## MoPt₆Pd (P4/mmm, tetragonal), Cu_Pt (next to 4 Pd and 8 Pt), 1-in-24 replacement
vdW-DF3-opt1 results
density of states within about 0.4 eV of the Fermi level: 0.997 states/eV per atom

## K2VCl3F (Immm), Br substituting for Cl (next to 1 V), 1 in 15
DFT-r2SCAN results
remark: not the ground state
substitution energy: 0.4 eV

## Fe₄PdPtB₄ (P4/m, tetragonal)
DFT-PBEsol results
density of states within about 0.4 eV of the Fermi level: 0.723 states/eV per atom
spin polarisation near the Fermi level: -27.93 %
shear modulus (Hill average): 96.30 GPa
Young's modulus (Hill average): 256.8 GPa
highest zone-centre vibration of the computed cell: 687.9 cm⁻¹
largest spin moment on one atom: 1.833 μB

## Ir₈In (I4/mmm, tetragonal), (110) face, 11.6 Å thin film
DFT-HSE06 results
remark: doubtful: it includes the strain energy of another functional's geometry
surface energy: 3.2 J/m²

## RhCoCuAl₃ (Amm2, orthorhombic), (010) face, 8.3 Å thin film
DFT-r2SCAN results
density of states within about 0.2 eV of the Fermi level: 0.382 states/eV per atom

## BaOsF₆ (R-3, rhombohedral)
DFT-r2SCAN results
volume: 14 Å³ per atom

## La₄In₂O (I4/mmm, tetragonal), (100) face, 4.9 Å thin film
DFT-HSE06 results
calculated band gap: 0.0 eV

## Sn₂WMo₂S₁₀ (Cm, monoclinic)
GAM results
remark: doubtful: it includes the strain energy of another functional's geometry
formation energy: -0.1 eV per atom